DFT results

When Rb₂TlInO₄ (P2/m) is calculated with r2SCAN meta-GGA, the me* (DOS) is 0.31 m_e, the effective conduction band density of states (300 K) is 4.4e+18 cm^-3, the energy of the next conduction band above the lowest one is 3.16 eV, the effective mass of a hole (m*h) is 2.0 m_e, the valence-band density-of-states effective mass is 3.1 m_e and the NV (300 K) is 1.4e+20 cm^-3.
We ran r2SCAN meta-GGA on RbCO₃ (C2/c) and found that its me* (DOS) is 11 m_e, its effective conduction band density of states (300 K) is 8.9e+20 cm^-3, its energy of the next conduction band above the lowest one is 0.00 eV, its effective mass of a hole (m*h) is 7.9 m_e, its valence-band density-of-states effective mass is 22 m_e and its NV (300 K) is 2.6e+21 cm^-3.
When Li₇TaO₆ (R3) is calculated with r2SCAN meta-GGA, the me* (DOS) is 11 m_e, the effective conduction band density of states (300 K) is 9.2e+20 cm^-3, the energy of the next conduction band above the lowest one is 0.04 eV, the effective mass of a hole (m*h) is 2.1 m_e, the valence-band density-of-states effective mass is 2.7 m_e and the NV (300 K) is 1.1e+20 cm^-3.
When RaTa₆O₁₆ (Amm2) is calculated with r2SCAN meta-GGA, the me* (DOS) is 1.5 m_e, the effective conduction band density of states (300 K) is 4.5e+19 cm^-3, the energy of the next conduction band above the lowest one is 0.07 eV, the effective mass of a hole (m*h) is 2.6 m_e, the valence-band density-of-states effective mass is 3.4 m_e and the NV (300 K) is 1.5e+20 cm^-3.
We ran r2SCAN+U on Lu₃Ni₅O₁₂ (Ia3̄d) and found that its me* (DOS) is 10 m_e, its effective conduction band density of states (300 K) is 8.1e+20 cm^-3, its energy difference from the first conduction band to the next with the same spin is 0.00 eV, its effective mass of a hole (m*h) is 5.3 m_e, its valence-band density-of-states effective mass is 6.8 m_e and its NV (300 K) is 4.4e+20 cm^-3.
We ran r2SCAN+U on Sr₃Mn₂O₆ (I4/mmm) and found that its me* (DOS) is 2.5 m_e, its effective conduction band density of states (300 K) is 9.7e+19 cm^-3, its energy difference from the first conduction band to the next with the same spin is 0.02 eV, its effective mass of a hole (m*h) is 3.6 m_e, its valence-band density-of-states effective mass is 12 m_e and its NV (300 K) is 1.1e+21 cm^-3.
When Ce₄Si₂O₇Se₃ (I4₁/amd) is calculated with r2SCAN meta-GGA, the me* (DOS) is 24 m_e, the effective conduction band density of states (300 K) is 2.9e+21 cm^-3, the energy difference from the first conduction band to the next with the same spin is 0.00 eV, the valence-band density-of-states effective mass is 28 m_e, the NV (300 K) is 3.8e+21 cm^-3 and the E(VB) − E(VB−1) in the spin channel of the valence-band maximum is 0.00 eV.
We ran r2SCAN+rVV10 on KNa2IrCl6 (R3) and found that its me* (DOS) is 15 m_e, its effective conduction band density of states (300 K) is 1.5e+21 cm^-3, its energy of the next conduction band above the lowest one is 0.01 eV, its effective mass of a hole (m*h) is 4.2 m_e, its valence-band density-of-states effective mass is 13 m_e and its NV (300 K) is 1.2e+21 cm^-3.